crystal  symmetry  system  method  inter-chain binding energy per unit length in HSE06 with the TS-vdW correction [meV/Å]
ordered Sb2Se1.5S1.5  #26  scheme: MBD-FI, parts: chains  HSE06+TS (on r2SCAN+rVV10's structures)  412